Relaxed structures from a DFT study of Cu on Ga's site at the As core of the perfect 60° dislocation in GaAs (F-43m)

They can include metastable forms and reference structures, such as a clean host or a free molecule. Learned potentials proposed many of the starting structures, and made any amorphous part.

The defect in the dipole's cell (As288CuGa287, charge +2), relaxed in r2SCAN:
576
Lattice="18.9511 -19.7375 -0.8986 22.6495 19.7375 0.508 0 0 16.0337" pbc="T T T"
As 24.819 -0.427 -0.226
Ga 18.261 -2.875 -0.069
As 15.99 -3.749 -0.017
As 23.009 -3.701 -0.001
Ga 25.319 -2.863 0.009
As 20.875 -6.985 0.145
Ga 23.181 -6.164 0.13
As 20.649 -16.855 0.207
Ga 23.022 -16.018 0.209
As 23.189 -13.552 0.234
As 25.608 -10.265 0.23
Ga 20.928 -9.446 0.211
As 27.961 -6.913 0.205
Ga 16.25 -6.189 0.181
As 30.341 -3.43 0.187
Ga 16.125 -16.045 0.262
As 16.282 -13.594 0.315
Ga 25.549 -12.753 0.261
Ga 18.579 -12.739 0.256
As 18.627 -10.282 0.251
Ga 27.954 -9.429 0.276
As 14.001 -7.062 0.341
Ga 30.304 -5.985 0.272
Ga 11.627 -3.072 0.274
Ga 14.063 -9.49 0.353
As 11.168 -0.693 0.394
As 11.781 -10.289 0.502
Ga 32.884 -2.736 0.493
Ga 9.467 -6.366 0.62
As 7.16 -7.052 0.726
As 40.447 -0.436 0.659
As 33.506 -0.316 0.734
Ga 35.916 0.444 0.689
As 9.458 -3.978 0.779
As 36.463 2.866 0.834
Ga 5.174 -2.847 0.889
Ga 1.22 0.445 1.043
Ga 32.14 3.969 1.005
Ga 34.444 7.04 0.954
As 5.738 -0.432 1.077
Ga 8.155 0.372 1.099
As 29.904 3.111 1.142
As 32.132 6.358 1.057
As 8.828 2.774 1.16
Ga 27.563 7.073 1.24
Ga 29.814 10.275 1.164
Ga 11.355 3.483 1.305
As 11.317 6.023 1.269
Ga 13.657 6.941 1.339
As 13.662 9.456 1.281
As 27.524 9.494 1.257
Ga 25.34 13.592 1.341
Ga 25.445 3.743 1.414
As 18.41 6.161 1.414
As 25.314 6.188 1.354
Ga 20.719 6.989 1.407
As 20.677 9.449 1.378
Ga 16.01 10.28 1.353
Ga 22.982 10.284 1.351
As 23.038 12.741 1.379
As 16.071 12.766 1.355
Ga 18.434 13.561 1.397
As 25.512 16.046 1.423
As 16.254 2.849 1.48
As 23.207 2.862 1.508
Ga 18.56 3.699 1.502
As 18.634 16.024 1.458
Ga 21.01 16.866 1.465
As 14.436 -0.519 1.593
As 21.339 -0.432 1.745
Ga 16.672 0.404 1.676
Ga 23.606 0.423 1.73
As 28.273 -0.355 1.774
As 19.47 -3.709 1.965
Ga 14.914 -2.925 2.018
Ga 21.762 -2.874 1.953
Ga 19.688 -6.163 2.129
As 26.604 -3.651 2.055
Ga 28.952 -2.766 2.118
Ga 30.271 0.904 2.065
Ga 19.534 -16.018 2.215
Ga 22.035 -12.725 2.234
As 22.094 -10.261 2.217
Ga 24.422 -9.442 2.22
As 17.409 -7.005 2.189
As 24.389 -6.968 2.15
Ga 26.717 -6.13 2.182
As 17.203 -16.888 2.252
As 19.71 -13.561 2.252
Ga 15.183 -12.743 2.326
As 15.202 -10.308 2.338
As 29.121 -10.31 2.301
Ga 17.479 -9.457 2.252
As 31.481 -6.881 2.309
As 12.742 -3.883 2.283
Ga 12.868 -6.294 2.37
Ga 10.637 -9.528 2.533
Ga 33.86 -6.118 2.455
As 34.022 -3.634 2.504
As 10.609 -7.126 2.593
Ga 36.461 -2.861 2.568
As 36.974 -0.43 2.682
Ga 39.355 0.418 2.667
Ga 6.075 -6.209 2.756
Ga 8.454 -3.077 2.827
Ga 32.575 0.73 2.781
As 6.16 -3.774 2.865
Ga 35.464 3.787 2.857
As 35.54 6.209 2.936
As 2.29 -0.411 3.048
As 33.173 3.085 2.977
As 9.073 -0.715 3.142
Ga 4.668 0.445 3.077
As 5.204 2.873 3.112
Ga 30.997 7.11 3.085
As 30.965 9.512 3.143
Ga 7.643 3.634 3.156
Ga 28.762 3.902 3.164
As 7.759 6.122 3.173
As 28.718 6.309 3.226
As 12.668 2.721 3.344
Ga 10.137 6.902 3.251
As 24.116 9.457 3.349
Ga 12.491 10.328 3.264
Ga 26.397 10.304 3.278
As 26.429 12.742 3.329
As 26.597 2.915 3.423
Ga 14.993 3.653 3.443
As 14.882 6.134 3.365
As 21.885 6.163 3.416
Ga 17.213 6.976 3.405
Ga 24.165 7.008 3.363
As 17.186 9.451 3.365
Ga 19.517 10.268 3.382
As 19.581 12.733 3.399
Ga 21.91 13.566 3.394
Ga 24.443 16.894 3.445
Ga 13.149 0.264 3.494
As 19.765 2.865 3.529
Ga 22.042 3.709 3.498
As 22.11 16.024 3.461
As 17.884 -0.437 3.723
Ga 20.151 0.42 3.719
Ga 27.04 0.499 3.723
As 24.815 -0.428 3.775
As 16.091 -3.748 4.037
As 23.001 -3.701 3.988
Ga 18.33 -2.874 3.967
Ga 25.312 -2.864 4.006
As 20.868 -6.984 4.142
Ga 23.176 -6.163 4.132
As 20.64 -16.854 4.212
Ga 23.012 -16.008 4.21
As 23.185 -13.545 4.239
As 25.605 -10.261 4.236
Ga 20.924 -9.445 4.213
As 27.959 -6.913 4.212
Ga 16.268 -6.195 4.199
As 30.339 -3.431 4.196
Ga 16.124 -16.042 4.267
As 16.278 -13.588 4.318
Ga 18.578 -12.739 4.261
Ga 25.544 -12.747 4.261
As 18.623 -10.282 4.251
Ga 27.953 -9.429 4.282
As 14.029 -7.102 4.337
Ga 30.303 -5.985 4.28
Ga 11.648 -3.064 4.322
Ga 14.078 -9.521 4.359
As 11.168 -0.692 4.441
As 11.786 -10.296 4.511
Ga 32.883 -2.736 4.501
Ga 9.473 -6.381 4.631
As 7.164 -7.056 4.732
As 40.424 -0.436 4.664
As 33.506 -0.315 4.743
Ga 35.918 0.446 4.699
As 9.479 -3.994 4.767
As 36.461 2.869 4.843
Ga 5.175 -2.856 4.896
Ga 1.184 0.45 5.04
Ga 32.139 3.966 5.013
Ga 34.444 7.035 4.963
As 5.72 -0.438 5.098
Ga 8.147 0.346 5.122
As 32.132 6.354 5.065
As 8.819 2.754 5.174
As 29.903 3.108 5.15
Ga 27.565 7.072 5.248
Ga 29.816 10.272 5.17
Ga 11.345 3.459 5.298
As 11.317 6.007 5.279
Ga 13.655 6.934 5.344
As 13.661 9.452 5.289
As 27.525 9.493 5.265
Ga 25.449 3.745 5.422
As 18.408 6.158 5.423
As 25.316 6.189 5.362
Ga 20.717 6.987 5.416
As 20.674 9.447 5.387
Ga 16.008 10.277 5.361
Ga 22.979 10.282 5.361
As 23.034 12.739 5.39
As 16.07 12.764 5.364
Ga 18.432 13.559 5.406
Ga 25.337 13.587 5.35
As 25.513 16.041 5.435
As 16.252 2.841 5.487
As 23.213 2.866 5.516
Ga 18.56 3.695 5.51
As 18.631 16.023 5.467
Ga 21.005 16.864 5.474
As 14.418 -0.532 5.636
Ga 16.67 0.394 5.689
Ga 23.623 0.428 5.74
As 21.365 -0.433 5.755
As 28.269 -0.355 5.781
As 19.532 -3.712 5.985
Ga 14.956 -2.932 6.04
Ga 21.805 -2.874 5.969
Ga 19.704 -6.168 6.141
As 26.596 -3.65 6.06
Ga 28.945 -2.767 6.124
Ga 30.27 0.899 6.068
Ga 19.533 -16.017 6.224
Ga 22.033 -12.722 6.242
As 22.089 -10.258 6.223
Ga 24.418 -9.44 6.226
As 17.429 -7.017 6.198
As 24.384 -6.966 6.156
Ga 26.713 -6.129 6.188
As 17.202 -16.884 6.26
As 19.708 -13.559 6.26
Ga 15.185 -12.749 6.338
As 29.119 -10.31 6.307
Ga 17.488 -9.466 6.261
As 31.479 -6.882 6.317
As 12.805 -3.952 6.253
As 15.21 -10.316 6.353
Ga 12.893 -6.356 6.358
Ga 10.641 -9.538 6.543
Ga 33.859 -6.119 6.463
As 34.021 -3.635 6.513
As 10.616 -7.138 6.604
Ga 36.459 -2.861 6.577
As 36.976 -0.431 6.693
Ga 39.358 0.421 6.682
Ga 6.08 -6.22 6.762
Ga 8.477 -3.125 6.828
Ga 32.573 0.73 6.792
As 6.173 -3.784 6.873
Ga 35.462 3.789 6.868
As 35.539 6.212 6.949
As 2.242 -0.407 7.042
Ga 4.59 0.462 7.047
As 33.172 3.086 6.988
As 5.186 2.879 7.111
Ga 7.625 3.651 7.148
Ga 30.998 7.106 7.093
As 30.967 9.507 7.15
As 9.018 -0.745 7.221
Ga 28.763 3.901 7.173
As 7.75 6.133 7.173
As 28.719 6.308 7.234
Ga 10.13 6.902 7.251
Ga 12.489 10.326 7.271
Ga 26.399 10.302 7.286
As 26.432 12.74 7.337
As 12.661 2.73 7.375
As 26.599 2.915 7.432
As 14.881 6.132 7.374
As 21.887 6.166 7.424
Ga 17.215 6.975 7.413
Ga 24.167 7.009 7.371
As 17.184 9.449 7.374
As 24.118 9.458 7.357
Ga 19.516 10.267 7.391
As 19.578 12.732 7.408
Ga 21.908 13.565 7.403
As 19.771 2.867 7.537
Ga 15.007 3.654 7.455
Ga 22.048 3.712 7.505
As 22.108 16.023 7.471
Ga 24.44 16.891 7.451
Ga 13.304 0.341 7.615
As 17.914 -0.438 7.722
Ga 20.175 0.424 7.721
Ga 27.043 0.5 7.735
As 24.821 -0.428 7.788
As 16.161 -3.764 8.019
As 23.011 -3.701 8.013
Ga 18.382 -2.871 7.972
Ga 25.32 -2.864 8.024
Ga 23.181 -6.163 8.145
As 20.641 -16.851 8.224
Ga 23.012 -16.009 8.221
As 23.184 -13.545 8.248
As 25.603 -10.26 8.243
Ga 20.927 -9.446 8.226
As 20.874 -6.985 8.159
As 27.957 -6.911 8.219
Ga 16.286 -6.21 8.205
As 30.336 -3.43 8.202
Ga 16.125 -16.042 8.279
As 16.28 -13.59 8.331
Ga 18.579 -12.74 8.272
Ga 25.542 -12.746 8.27
As 18.625 -10.283 8.266
Ga 27.95 -9.428 8.288
Ga 30.301 -5.985 8.287
Ga 11.748 -3.326 8.327
As 11.284 -0.924 8.299
Ga 14.085 -9.521 8.375
As 14.043 -7.103 8.353
As 11.788 -10.284 8.531
Ga 32.882 -2.736 8.509
As 7.165 -7.069 8.739
Ga 9.479 -6.413 8.652
As 40.433 -0.435 8.681
Ga 35.918 0.445 8.708
As 9.495 -4.025 8.786
As 33.507 -0.316 8.752
Ga 5.189 -2.859 8.899
As 36.463 2.867 8.851
Ga 32.14 3.97 9.025
Ga 34.445 7.044 8.978
As 5.621 -0.416 9.054
Ga 7.969 0.399 9.082
Ga 1.198 0.451 9.068
As 32.133 6.36 9.077
As 8.779 2.765 9.163
As 29.904 3.113 9.162
Ga 29.817 10.261 9.177
Ga 11.322 3.475 9.319
As 11.306 6.014 9.286
Ga 27.565 7.07 9.256
As 13.658 9.449 9.298
As 27.524 9.489 9.273
Ga 25.449 3.744 9.431
As 18.413 6.164 9.432
As 25.316 6.188 9.371
Ga 13.652 6.93 9.354
Ga 20.722 6.991 9.425
As 20.677 9.45 9.396
Ga 16.007 10.275 9.37
Ga 22.983 10.284 9.369
As 23.037 12.741 9.398
As 16.069 12.762 9.373
Ga 18.431 13.558 9.415
Ga 25.341 13.59 9.357
As 25.521 16.045 9.444
As 16.267 2.851 9.498
As 23.213 2.864 9.525
Ga 18.574 3.705 9.518
As 18.629 16.022 9.475
Ga 21.003 16.865 9.483
As 14.512 -0.518 9.66
Ga 16.746 0.416 9.694
As 21.363 -0.434 9.77
As 28.273 -0.353 9.792
Ga 23.622 0.427 9.751
As 19.521 -3.712 10.018
Ga 15.029 -2.955 9.991
Ga 21.799 -2.875 9.992
As 26.602 -3.65 10.075
Ga 28.949 -2.765 10.135
Ga 30.271 0.905 10.083
Ga 19.534 -16.016 10.237
As 22.092 -10.259 10.235
Ga 24.42 -9.441 10.237
As 17.428 -7.015 10.219
As 24.388 -6.967 10.168
Ga 19.705 -6.169 10.156
Ga 26.716 -6.129 10.199
As 17.203 -16.885 10.271
As 19.709 -13.559 10.272
Ga 22.035 -12.724 10.254
As 29.117 -10.305 10.314
Ga 17.489 -9.464 10.276
As 31.479 -6.88 10.324
As 12.909 -3.941 10.331
Ga 15.188 -12.747 10.351
As 15.211 -10.314 10.371
Ga 12.933 -6.342 10.392
Ga 33.859 -6.118 10.471
As 34.02 -3.634 10.521
Ga 10.647 -9.507 10.565
As 10.642 -7.099 10.635
Ga 36.458 -2.86 10.585
As 36.976 -0.43 10.702
Ga 39.357 0.421 10.694
Ga 6.074 -6.235 10.764
Ga 8.473 -3.106 10.828
As 11.168 -1.042 10.839
Ga 32.574 0.73 10.799
As 6.175 -3.808 10.884
Ga 35.465 3.786 10.875
As 33.174 3.085 10.996
As 35.543 6.208 10.956
As 8.816 -0.675 11.072
As 2.277 -0.407 11.068
Ga 4.646 0.46 11.105
As 5.193 2.884 11.127
Ga 31.003 7.118 11.106
Ga 7.625 3.654 11.162
Ga 28.764 3.908 11.183
As 7.751 6.136 11.185
As 28.724 6.317 11.244
As 30.977 9.524 11.162
Ga 10.128 6.911 11.264
Ga 12.49 10.329 11.279
Ga 26.399 10.298 11.295
As 26.427 12.734 11.346
As 12.64 2.744 11.384
As 26.6 2.919 11.441
As 14.876 6.126 11.382
As 21.888 6.164 11.433
Ga 17.213 6.97 11.423
Ga 24.168 7.008 11.38
As 17.183 9.446 11.383
As 24.118 9.456 11.366
Ga 19.515 10.266 11.4
As 19.579 12.731 11.416
Ga 21.909 13.566 11.411
Ga 13.172 0.329 11.523
As 19.772 2.866 11.547
Ga 15.006 3.645 11.465
Ga 22.049 3.711 11.515
As 22.108 16.024 11.477
Ga 24.441 16.895 11.459
As 17.908 -0.438 11.746
Ga 20.172 0.423 11.739
Ga 27.045 0.503 11.744
As 24.822 -0.426 11.799
As 23.012 -3.701 12.028
Ga 18.35 -2.874 12.006
Ga 25.321 -2.863 12.036
As 16.109 -3.753 12.062
Cu 11.654 -3.093 12.099
As 20.644 -16.853 12.234
Ga 23.016 -16.009 12.238
Ga 20.929 -9.447 12.237
As 20.876 -6.986 12.171
As 27.959 -6.911 12.229
Ga 16.278 -6.203 12.223
Ga 23.182 -6.164 12.157
As 30.339 -3.43 12.212
Ga 16.126 -16.042 12.289
As 16.281 -13.589 12.343
As 23.186 -13.546 12.26
Ga 18.58 -12.74 12.284
Ga 25.545 -12.747 12.284
As 18.627 -10.283 12.278
As 25.605 -10.261 12.254
Ga 27.952 -9.427 12.299
Ga 30.303 -5.984 12.297
Ga 14.086 -9.521 12.396
As 14.039 -7.104 12.394
As 11.792 -10.296 12.534
Ga 32.883 -2.735 12.518
As 7.21 -6.995 12.749
Ga 9.526 -6.252 12.661
As 40.437 -0.435 12.688
Ga 35.919 0.445 12.718
As 33.507 -0.316 12.76
As 9.578 -3.821 12.863
Ga 5.191 -2.849 12.9
As 36.464 2.868 12.86
Ga 32.14 3.967 13.031
Ga 34.446 7.035 12.982
As 5.77 -0.424 13.085
Ga 1.203 0.449 13.077
As 32.134 6.356 13.084
Ga 8.193 0.413 13.167
As 8.826 2.805 13.179
As 29.904 3.11 13.168
Ga 29.848 10.316 13.188
As 11.315 6.037 13.295
Ga 27.578 7.093 13.266
As 13.662 9.457 13.305
As 27.55 9.522 13.282
Ga 11.353 3.51 13.356
Ga 25.454 3.754 13.44
As 18.407 6.155 13.44
As 25.327 6.201 13.379
Ga 13.661 6.941 13.365
Ga 20.717 6.985 13.432
As 20.675 9.447 13.404
Ga 16.01 10.28 13.378
Ga 22.981 10.283 13.377
As 23.038 12.742 13.406
As 16.071 12.766 13.38
Ga 18.433 13.561 13.423
Ga 25.342 13.593 13.365
As 25.521 16.051 13.444
As 16.249 2.844 13.508
As 23.217 2.87 13.534
Ga 18.563 3.691 13.526
As 18.631 16.024 13.483
Ga 21.006 16.866 13.491
As 14.359 -0.519 13.589
Ga 16.634 0.395 13.669
As 21.364 -0.431 13.78
As 28.271 -0.354 13.801
Ga 23.624 0.431 13.762
Ga 14.799 -2.943 13.948
As 19.513 -3.712 14.03
Ga 21.793 -2.872 14.002
As 26.603 -3.651 14.084
Ga 28.95 -2.766 14.145
Ga 30.27 0.903 14.091
Ga 19.536 -16.018 14.246
As 22.094 -10.261 14.245
Ga 24.422 -9.443 14.248
As 17.426 -7.011 14.23
As 24.389 -6.969 14.179
Ga 19.703 -6.169 14.166
Ga 26.717 -6.13 14.209
As 12.565 -3.887 14.168
As 17.205 -16.887 14.28
As 19.711 -13.56 14.281
Ga 22.037 -12.725 14.264
As 29.12 -10.303 14.325
Ga 17.488 -9.461 14.286
As 31.481 -6.879 14.333
Ga 15.186 -12.746 14.362
As 15.211 -10.314 14.387
Ga 12.855 -6.289 14.377
Ga 33.861 -6.117 14.48
As 34.023 -3.634 14.529
Ga 10.632 -9.534 14.553
As 10.601 -7.131 14.62
Ga 36.461 -2.86 14.594
As 36.979 -0.431 14.71
Ga 39.361 0.418 14.702
Ga 6.082 -6.208 14.779
Ga 32.573 0.73 14.807
As 6.152 -3.774 14.887
Ga 8.433 -3.051 14.88
Ga 35.464 3.786 14.884
As 33.173 3.085 15.004
As 35.542 6.208 14.964
As 9.076 -0.701 15.147
As 2.301 -0.409 15.064
Ga 4.683 0.445 15.096
As 5.207 2.876 15.133
Ga 30.996 7.109 15.109
Ga 7.641 3.651 15.189
Ga 28.762 3.903 15.19
As 7.757 6.134 15.196
As 30.963 9.513 15.17
As 28.718 6.311 15.252
Ga 10.134 6.913 15.28
Ga 12.492 10.33 15.289
Ga 26.402 10.307 15.301
As 12.669 2.736 15.379
As 26.598 2.916 15.45
As 14.884 6.138 15.392
As 21.885 6.162 15.441
Ga 17.215 6.978 15.431
Ga 24.166 7.009 15.387
As 17.186 9.452 15.391
As 24.12 9.458 15.372
Ga 19.517 10.27 15.408
As 19.581 12.734 15.424
As 26.434 12.745 15.351
Ga 21.911 13.568 15.419
Ga 13.148 0.279 15.528
Ga 14.996 3.659 15.474
Ga 22.041 3.706 15.522
As 22.113 16.026 15.483
Ga 24.447 16.896 15.465
As 19.762 2.861 15.555
As 17.854 -0.435 15.727
Ga 20.134 0.413 15.731
Ga 27.042 0.501 15.753
